[HISS] rutile-type RuO2, +3% equibiaxial strain in (110), other strain components zero: DOS near EF (about ±0.2 eV) = 0.105 states/eV per atom
[DFT-PBEsol] ordered Rb0.25K0.75IBr0.5Cl0.5 [No. 1]: transverse elastic wave velocity in the polycrystal = 1.143 km/s, elastic Debye temperature θD = 112.4 K
[optB88-vdW] GeS2 [No. 58]: computed energy band gap = 0.3 eV [expt.: GeS2 (amorphous): optical gap = 3.07 eV]
[DFT-PBEsol] AgBS2 [No. 122] (remark: without LO-TO splitting): maximum zone-center phonon frequency (no LO-TO splitting) = 649 cm^-1
[DFT-PBEsol] barium lanthanum indium nitride BaLa2InN [No. 123]: average volume per atom = 28 Å³ per atom
[PET-MAD-S 1.6 (machine-learned potential)] ordered Mg0.5Zn0.5KF3 [No. 225]: Hill shear modulus = 45.47 GPa, Young's modulus (Voigt–Reuss–Hill average) = 115.1 GPa, C11 = 148.3 GPa, C12 = 48.79 GPa, C44 = 42.83 GPa, Hill-averaged Poisson ratio = 0.266
[DFT-r2SCAN] ordered YNi4Sn0.5Ge0.5 [No. 71]: avg. distance from Ge to its 8 NNs = 2.450 Å
[PET-MAD-S 1.6 (machine-learned potential)] W2TiSiC4 [No. 156]: lowest ω_opt(Γ) (< 0 if imaginary) = 67.32 cm^-1
[HISS] CrCu3TeSe3 [R3m]: computed energy band gap = 0.0 eV
[HISS+SOC] CdZn2SSe2 [Cm]: computed energy band gap = 2.5 eV
[DFT-r2SCAN] Ca-In-Zn compound CaIn4Zn2 [No. 139]: DOS near EF (about ±0.2 eV) = 0.282 states/eV per atom
[DFT-HSE06] Cs4KNaAt6 [No. 12]: density ρ = 4.573 g/cm^3, average distance from each atom to its closest neighbor = 3.740 Å, a = 28.40 Å, lattice constant b = 5.379 Å, cell parameter along the c axis = 9.323 Å, ∠(a, c) of the conventional cell = 109.1 °